Calculated properties

PaSiO₄F [#12] by HSE06 → computed band gap 4.64 eV